AuYS$_{2}$ (R-3m)
functional: HSE
computed band gap: 2.88 eV

ordered Cd$_{0.6}$Zn$_{0.4}$Te (R3m), uniaxially strained by +3% along [11-20]
functional: HSE
remark: without LO-TO splitting
highest zone-center phonon: 184 cm⁻¹